DFT results

We ran hybrid DFT (HSE06) on Mg on Si's site next to interstitial C in 4H-SiC in P63mc (in its lowest form at each charge) (remark: not checked against measurements) and found that its lowest principal value of the elastic dipole (positive if it expands the crystal) (charge -2, Fermi level at the valence band top) is 15.4 eV, its middle principal value of the elastic dipole (positive if it expands the crystal) (charge -2, Fermi level at the valence band top) is 29.7 eV and its highest principal value of the elastic dipole (positive if it expands the crystal) (charge -2, Fermi level at the valence band top) is 34.1 eV.
We ran hybrid DFT (HSE06) on Ca on Hf's site next to W on Hf's site in monoclinic HfO2 in P21/c (in its lowest form at each charge) (remark: the supercell may bias an open shell's anisotropy; not checked against measurements) and found that its lowest principal value of the elastic dipole (positive if it expands the crystal) (charge -2, Fermi level at the valence band top) is 2.7 eV, its middle principal value of the elastic dipole (positive if it expands the crystal) (charge -2, Fermi level at the valence band top) is 5.2 eV and its highest principal value of the elastic dipole (positive if it expands the crystal) (charge -2, Fermi level at the valence band top) is 14.4 eV.